First-principles data

Task: estimate the DFT-r2SCAN result for a hydroxyl's H at interstitial H (charge +1) in low-density a-InGaZnO4 (ρ = 5.53 g/cm³) (remark: such values missed their lab check, which had only other elements; a learned potential made the glass; some sites aren't minima in HSE06; some sites include a lasting rearrangement of the glass).
Answer: site-averaged ²H NMR quadrupolar coupling magnitude C_Q (32 sites) 0.253 MHz, ²H nuclear quadrupole coupling constant C_Q (absolute value, minimum over 32 sites) 0.126 MHz, ²H C_Q magnitude (max. of 32 sites) 0.309 MHz, variability (1 SD) in the magnitude of the ²H QCC (C_Q) across 32 sites 0.046 MHz, ²H C_Q magnitude (mean of the 5 sites on O bonded to 1 Ga and 2 Zn) 0.265 MHz and size of the quadrupole coupling C_Q of ²H (mean over the 4 sites where its O is bonded to 2 In) 0.256 MHz